Calculated properties

calcium arsenide (Ca₃As₂) in R3̄c, rhombohedral, (112̄6) slab | r²SCAN (remark: perhaps lowered by a distortion) | surface energy 0.63 J/m2
MnCoGa in P-3m1, (0001) surface | r²SCAN | surface energy 1.52 J/m2
Pd₃Ni₂ in P3̄m1, trigonal, (0001) slab | r²SCAN | surface energy 1.40 J/m2
Bi₄In₃CdLi in P4̄3m, cubic, (210) slab | r2SCAN+rVV10 | surface energy 0.48 J/m2
In₂Fe₄NaSbO₁₂ in P2₁/c, monoclinic, (100) slab | r2SCAN+U | surface energy 1.25 J/m2
scheelite-type yttrium orthovanadate in I4₁/a, tetragonal, (001) slab | r²SCAN | surface energy 0.84 J/m2
sodium hexafluoroantimonate(V) (NaSbF₆) in Ia3̄, cubic, (211) slab | r²SCAN | surface energy 0.20 J/m2
Na2CdSiO4 in I-42m, (101) surface | r²SCAN | surface energy 1.05 J/m2
Sn₂Pd₁₃Co₂Hf₃ in C2/m, monoclinic, (001) slab | PBEsol | surface energy 1.61 J/m2
BiCdLi in Pnma, orthorhombic, (100) slab | r2SCAN+rVV10 | surface energy 0.33 J/m2
ferric selenide (Fe₂Se₃) in Pmmn, orthorhombic, (111) slab | r²SCAN (remark: may be polar) | surface energy 0.34 J/m2
Ti₂Cu₃TlS₅ in P2₁/m, monoclinic, (101̄) slab | PBEsol | surface energy 0.35 J/m2
Ni₂₄Mn₃Ge₅ in P4/mmm, tetragonal, (100) slab | r²SCAN | surface energy 2.34 J/m2
Al₃MnN₄ in Cm, monoclinic, (101̄) slab | r²SCAN (remark: may be polar) | surface energy 2.15 J/m2
AgMn₃AsTe₂ in Imm2, orthorhombic, (001) slab | r2SCAN+rVV10 (remark: may be polar) | surface energy 0.18 J/m2
RhCo₂ in P6₃/mmc, hexagonal, (112̄1) slab | r²SCAN | surface energy 2.50 J/m2
Cr₂Se₂S in Pna2₁, orthorhombic, (102) slab | r2SCAN+rVV10 (remark: may be polar) | surface energy 1.04 J/m2
SnLi₂Te₃ in Cmc2₁, orthorhombic, (010) slab | r2SCAN+rVV10 | surface energy 0.32 J/m2
BaCaSi in P-62m, (21-31) surface | r²SCAN | surface energy 0.68 J/m2
Cd₄Hg₃Te₆I₂ in P3m1, trigonal, (101̄0) slab | r2SCAN+rVV10 (remark: may be polar) | surface energy 0.32 J/m2
Al₅Mn₂ in P6₃/mmc, hexagonal, (213̄2) slab | r²SCAN | surface energy 1.56 J/m2
C₁₆TeS₂ in P1̄, triclinic, (001) slab | r2SCAN+rVV10 | surface energy 0.20 J/m2
PtNi₄Co₃ in P4/mmm, tetragonal, (110) slab | r²SCAN | surface energy 2.36 J/m2
Y₄N₂SeS₂ in C2/m, monoclinic, (201) slab | r²SCAN | surface energy 0.89 J/m2